- barium yttrium copper telluride BaYCuTe3 (Cmcm, No. 63): B3PW91 theoretical minimum direct band gap 1.971 eV, median photon energy of the optical transitions 5.399 eV
- ordered Hf1.5Ti0.5Fe (Amm2, No. 38): r2SCAN density of electronic states g(E) within roughly 0.2 eV on either side of the Fermi level 0.979 states/eV per atom, spin polarization P close to the Fermi level -34.81 %, largest on-site spin moment 1.625 μ_B
- IrRu4Ag3 intermetallic (P3m1, No. 156), fixed IrCo4Ag3 cell: PBEsol+DMFT highest long-lived on-site d-electron moment in the paramagnetic (PM) phase 0.104 μ_B, largest instantaneous d-shell magnetic moment 1.567 μ_B, quasi-particle mass in units of the bare band mass 1.114
- Rh7Zn intermetallic (Fm-3m, No. 225): r²SCAN+D3(BJ)-ATM+SOC cell volume per atom 13.6 Å³ per atom
- LiCu3 intermetallic (Pm-3m, No. 221): SevenNet-l3i5 (machine-learned potential) Voigt–Reuss–Hill shear modulus 36.22 GPa, Hill-averaged Young's modulus 97.35 GPa, elastic stiffness constant C11 128.2 GPa, elastic stiffness constant C12 91.83 GPa, elastic stiffness constant C44 57.26 GPa, isotropic Poisson ratio (VRH) 0.344
- copper gallium aluminum oxide Cu2GaAlO4 (P-3m1, No. 164), -0.8% (0001) biaxial strain: optB88-vdW (remark: doubtful) direction-averaged hole mass m_h (harmonic mean) 2.879 m₀
- C10H6B2F4N4 (C2/m, No. 12), P = 4 GPa: rMS-RPBEl theoretical minimum direct band gap 3.878 eV
- tin platinum sulfide SnPt4S10 (C2/m, No. 12): HSE06+D3(BJ) theoretical bandgap 1.61 eV